DFT results

MGGAC run on orthorhombic KCr2F7 (No. 65), keeping the KTi2F7 lattice finished: magnetic moment = 0.60 μB/atom
r2SCAN run on rhombohedral RhFeNi2O6 (No. 146), 50% unlike-species pairs, R3 ordering finished: magnetic moment = 0.70 μB/atom
r2SCAN run on monoclinic TiCrNb2C4 (No. 12) finished: magnetic moment = 0.26 μB/atom
r2SCAN run on CaMn2O5 (Pmmn), +2% uniaxial strain along [001] finished: magnetic moment = 0.00 μB/atom
PBEsol run on NbMn3Pd12 (P4/mmm) finished: magnetic moment = 0.83 μB/atom
WC run on HfFe6Ir (P4/mmm) finished: magnetic moment = 1.69 μB/atom
PBEsol run on triclinic Fe3As2O8 (No. 2), (001) biaxial strain, ε = +2% finished: magnetic moment = 0.92 μB/atom
BLYP run on Ba2RhZnSe6 (Fm-3m) finished: magnetic moment = 0.23 μB/atom